{"formula": "Cd3Zn3S5Se", "sg": "P3m1, #156", "xc": "DFT-PBEsol", "elastic Debye temperature [K]": 258.8}
{"formula": "In2Ga3BP6", "sg": "Pmm2", "xc": "GFN1-xTB (tight binding)", "elastic Debye temperature [K]": 351.9}
{"formula": "BaInFeF6", "sg": "P3m1, #156", "xc": "DFT-PBEsol", "remark": "without LO-TO splitting", "highest zone-center phonon frequency [cm⁻¹]": 483}
{"formula": "SrO4I2", "sg": "Ccce", "xc": "N12-SX", "calculated smallest direct gap [eV]": 2.235}